crystal & space group & method & remark & result \\
\hline
Sc2AlInSe6 & Cm & r2SCAN+D3(BJ) & - & crystal density 4.778 g/cm3; nearest-neighbor distance averaged over all atoms 2.580 Å; lattice parameter along the a axis 19.10 Å; b lattice parameter 3.783 Å; lattice parameter c 6.785 Å; β angle of the conventional unit cell 90.03 deg \\
Cu2Ag4ZnO8 & I4/mmm, #139 & r²SCAN & - & crystal density 5.813 g/cm3; nearest-neighbor distance averaged over all atoms 1.951 Å; lattice parameter along the a axis 6.593 Å; lattice parameter c 9.883 Å; average distance between Cu and its 4 nearest neighbours 1.873 Å; average distance between Ag and its 4 nearest neighbours 2.066 Å \\
Co2TiSnO6 & R3 & r²SCAN & - & crystal density 5.847 g/cm3; nearest-neighbor distance averaged over all atoms 1.973 Å; lattice parameter along the a axis 5.185 Å; lattice parameter c 13.92 Å; average distance between Ti and its 6 nearest neighbours 1.996 Å; average distance between Sn and its 6 nearest neighbours 2.083 Å \\
Cd4Zn6Se3STe6 & Cm & r²SCAN & - & crystal density 5.500 g/cm3; nearest-neighbor distance averaged over all atoms 2.584 Å; lattice parameter along the a axis 35.44 Å; b lattice parameter 4.305 Å; lattice parameter c 7.447 Å; β angle of the conventional unit cell 94.08 deg \\
Nb6IrAu & Pm-3, #200 & r²SCAN & - & crystal density 11.31 g/cm3; nearest-neighbor distance averaged over all atoms 2.629 Å; lattice parameter along the a axis 5.180 Å; average distance between Nb and its 14 nearest neighbours 3.010 Å \\
NiPtAl2O8 & Pmmm, #47 & r²SCAN & - & crystal density 6.388 g/cm3; nearest-neighbor distance averaged over all atoms 1.874 Å; lattice parameter along the a axis 2.932 Å; b lattice parameter 6.202 Å; lattice parameter c 6.228 Å; average distance between Pt and its 6 nearest neighbours 1.937 Å \\
Sn4SiGe3 & P3m1 & r²SCAN & - & crystal density 5.284 g/cm3; nearest-neighbor distance averaged over all atoms 2.533 Å; lattice parameter along the a axis 4.305 Å; lattice parameter c 14.11 Å; average distance between Ge and its 4 nearest neighbours 2.592 Å; average distance between Si and its 4 nearest neighbours 2.569 Å \\
Ti2Mn3PdCd2 & Fmmm & PBEsol & doubtful & crystal density 8.316 g/cm3; nearest-neighbor distance averaged over all atoms 2.687 Å; lattice parameter along the a axis 6.904 Å; b lattice parameter 8.235 Å; lattice parameter c 8.314 Å; average distance between Mn and its 12 nearest neighbours 2.771 Å \\